orthorhombic Mg3Rb2O4 [Ibam, no. 72]
functional: DFT-r2SCAN
formation energy per atom: -2.26 eV/atom

BPSe4 [I-4]
functional: r2SCAN+rVV10
volumetric mass density: 4.39 g/cm3
formation energy with respect to competing phases: 27 meV atom⁻¹
cohesion energy: 3.58 eV/atom

rhombohedral Hg3Cu2Cl8 [R-3m, no. 166]
functional: r2SCAN+rVV10
atomic volume: 23.1 A^3/atom

monoclinic SnPtAc (0 1 0) surface [P21/c, no. 14]
functional: r2SCAN+rVV10
γ_surf: 1.10 J/m2

tetragonal ErHS [P4/nmm, no. 129]
functional: DFT-r2SCAN
remark: 4f moments left out
magnetic moment per atom: 0.00 μB per atom

hexagonal RuB (ruthenium monoboride) [P63/mmc, no. 194], (10-11) face
functional: DFT-PBE
work function φ: 4.97 eV

LaZrPtH [P4/nmm]
functional: DFT-r2SCAN
computed band gap Eg: 0.00 eV

hexagonal Rb2CsBN2 (10-10) surface [P63/mmc, no. 194]
functional: r2SCAN+rVV10
ionisation energy: 1.24 eV

CsGeF3 [R3m]
functional: r2SCAN+rVV10
formation energy per atom: -2.65 eV/atom

⅔ H + ⅓ Cl on Si(111) at −2% strain
functional: DFT-PBEsol
grafting energy (ΔE_graft): -0.235 eV per site

Rh/Ru/Ir(111) surface strained by −1% and held at 50 °C
functional: RPBE harmonic vibrations
M–CO stretching frequency of atop CO: 472 cm^-1

SnS doped to 10^19 cm⁻³ with lithium, grown at 450 °C in 10^−2.5 bar of hydrogen with the anion chemical potential a fraction 1 of the way from the anion-poor to the anion-rich limit, and subsequently annealed at 275 °C
functional: VASP (PBEsol with hybrid band edges)
remark: hydrogen from H2 or its compound with the anion, whichever gives it the lower chemical potential
log₁₀ of the free-hole density nh in cm⁻³: 19.22
log10 of the compensating charge concentration in cm⁻³: 13.32
log10 of the solubility limit in cm⁻³: 19.88
chemical potential excess over saturation: -0.241 eV

32 nm of Si with 1×10²¹ cm⁻³ P on 5×10¹⁸ cm⁻³ B, after 0.001 s at 1180 °C
functional: our DFT code (PBEsol)
sheet resistivity: 155 Ω/sq
surface concentration of electrically active dopant: 35.4 10¹⁹ cm⁻³

BN [Fmm2]
functional: r2SCAN+rVV10
magnetic moment per atom: 0.00 μB per atom

Cu: the Cu(100) surface with 1 Cu, 1 O and 1 H added, structure 0f67dc
functional: our DFT code (PBEsol)
ΔE vs. initial structure: -0.55 eV

cubic FeTe2 (iron ditelluride) [Pa-3, no. 205]
functional: r2SCAN+rVV10
formation energy per atom: -0.06 eV/atom
experimental value: FeTe2 (ε, Pnnm): formation enthalpy = -17.3 kcal/mol (298 K)

YbPtBi [F-43m], (111) surface
functional: r2SCAN+rVV10
γ_surf: 1.24 J/m2

orthorhombic Ni12Nb3Ti [Pmm2, no. 25], helium at an interstitial site
functional: DFT-r2SCAN
He binding energy (one added atom): -4.12 eV
volume change on inserting one He atom: 7.8 Å^3
change in total magnetic moment of the cell on adding one He atom: 0.00 μ_B

RbLaNb2O7 [Imma]
functional: DFT-r2SCAN
formation energy per atom: -3.10 eV/atom

cubic antiperovskite Ba3SbN [Pm-3m], (110) surface
functional: DFT-PBE
ionisation energy: 1.64 eV

orthorhombic BiSrO2Cl (0 1 0) surface [Cmcm, no. 63]
functional: r2SCAN+rVV10
EA (slab functional): 2.32 eV
ionization energy calculated with the slab's functional: 6.17 eV

CsAcOs4P4 [P4/mmm]
functional: DFT-PBE
volumetric mass density: 9.69 g/cm3
formation energy with respect to competing phases: -9 meV atom⁻¹
cohesion energy: 5.77 eV/atom
density of states at the Fermi level: 0.40 per eV per atom

trigonal Al4Pr3Si6 (10-13) surface [P-3m1, no. 164]
functional: DFT-r2SCAN
work function φ: 3.54 eV

hexagonal Sn3CuRu2Zr3 [P-62m, no. 189]
functional: DFT-r2SCAN
magnetic moment per atom: 0.00 μB per atom